Simulation summary

With SCAN+rVV10, we obtain for Sb substituting for Se (site 7 of 7) in a sheet of Sn4SSe7 (1 in 21) (remark: doubtful: it includes the strain energy of another functional's geometry) an energy of substitution of 1.85 eV.
Calculations on a Cd-for-Al substitution (Cd<sub>Al</sub>) in AlCo<sub>4</sub>Nb [F-43m] (site fraction 1/4) with HSE06 yield an energy of substitution of 0.94 eV.
Calculations on a Ge-for-Al substitution (Ge<sub>Al</sub>) in Al<sub>2</sub>Ru [I4/mmm] (site fraction 1/32) with HSE06 yield an energy of substitution of 1.40 eV.
Calculations on a S-for-N substitution (S<sub>N</sub>) (next to 1 Nb, 1 Ta and 4 Ti) in NbTaTi<sub>2</sub>N<sub>4</sub> [I4/mmm] (site fraction 1/20) with PET-MAD-S 1.6 (machine-learned potential) yield an energy of substitution of 1.87 eV.
Calculations on a Mg-for-In substitution (Mg<sub>In</sub>) (4-fold site) in In<sub>7</sub>Ni<sub>3</sub> [Im-3m] (site fraction 1/28) with PBEsol yield an energy of substitution of -0.02 eV.
Calculations on Ba substituting for Y in YInSe2 [R-3m] (1 in 7) with HSE06 (remark: doubtful: it includes the strain energy of another functional's geometry) yield an energy of substitution of 1.48 eV.
With PBEsol, we obtain for a Na-for-La substitution (Na<sub>La</sub>) in rhombohedral perovskite CuLaO<sub>3</sub> (site fraction 1/8) an energy of substitution of 7.09 eV.
With PBEsol, we obtain for a Se-for-S substitution (Se<sub>S</sub>) (site 1 of 3) in a sheet of Ga<sub>2</sub>In<sub>2</sub>S<sub>3</sub>Te<sub>3</sub> (site fraction 1/6) an energy of substitution of 0.13 eV.
With MACE-MPA-0 (machine-learned potential), we obtain for Li substituting for Au (site 2 of 2) in MgAu6Ag [P-6m2] (1 in 18) an energy of substitution of -0.93 eV.
With r²SCAN, we obtain for Sb substituting for As (site 3 of 4) in InGa5N2As4 [Pm] (1 in 8) an energy of substitution of 0.90 eV.
Calculations on a Ta-for-Mo substitution (Ta<sub>Mo</sub>) in AgMoCl<sub>6</sub> [R-3] (site fraction 1/4) with PBEsol yield an energy of substitution of -2.87 eV.
With HSE06, we obtain for an In-for-Sb substitution (In<sub>Sb</sub>) in Y<sub>5</sub>Sb<sub>3</sub> [P6<sub>3</sub>/mcm] (site fraction 1/12) (remark: doubtful: it includes the strain energy of another functional's geometry) an energy of substitution of 1.34 eV.
Calculations on a Co-for-Ir substitution (Co<sub>Ir</sub>) in IrTi<sub>2</sub>Si<sub>2</sub> [P4/mbm] (site fraction 1/8) with GAM (remark: doubtful: it includes the strain energy of another functional's geometry) yield an energy of substitution of 0.67 eV.
Calculations on Bi substituting for S (next to 3 Mo) in WMoS2Te2 [R3m] (1 in 8) with PBEsol (remark: doubtful: it includes the strain energy of another functional's geometry) yield an energy of substitution of 2.30 eV.
Calculations on P substituting for Si (site 2 of 2) in AuSiAs [P1] (1 in 12) with mBEEF (remark: doubtful: it includes the strain energy of another functional's geometry) yield an energy of substitution of 0.33 eV.
Calculations on a P-for-C substitution (P<sub>C</sub>) (next to 3 Hf, 1 Nb and 2 Ta) in NbTa<sub>4</sub>Hf<sub>3</sub>C<sub>8</sub> [P2/m] (site fraction 1/16) with r²SCAN yield an energy of substitution of 1.78 eV.